Simulation summary

Q: What does r2SCAN ΔSCF on r2SCAN+rVV10 geometries give for a C atom (in C5H16NSi, which has no bond to the surface; bonded to 3 H and Si; C-Si 1.85 Å; one of 2 alike) of reacted SiMe3(NMe2) (turned into C5H16NSi (with H from the slab, with no bond to the surface)) on GaN(0001) slab with a mixed top termination of 75% Ga–OH and 25% Ga–H2O (adsorbed at an areal density of 0.95/nm²) (remark: not checked against measurements; the slab has an unscreened polarization field; the surface is metastable, as it has a lower form; other products may be lower)?
A: The EB(C 1s) − EB(C 1s of C bonded to 3 H and one Si in SiMe3(NMe2) gas) is 0.32 eV, the initial-state component of the C 1s chemical shift with respect to C with one Si and 3 H neighbours in N,N-dimethyltrimethylsilylamine vapour is 1.32 eV and the C 1s final-state shift relative to C bonded to 3 H and Si in gas-phase DMATMS is -1.00 eV.

Task: estimate the DD-PBE0 on HSE06 geometries result for Sn replacing Hf neighboring Lu replacing Hf (SnHf–LuHf) in monoclinic HfO2 (charge 0, spin 1/2, about C1 symmetry, nucleus: O with 3 Hf at 2.04 to 2.13 Å, 2.79 Å from the atom with the most spin).
Answer: ¹⁷O A_iso -2.94 MHz, anisotropic part b of the ¹⁷O hyperfine interaction (A∥ = a_iso + 2b) -3.76 MHz, oxygen-17 quadrupole coupling constant (QCC) 0.75 MHz and local spin population from Voronoi analysis 0.020 electrons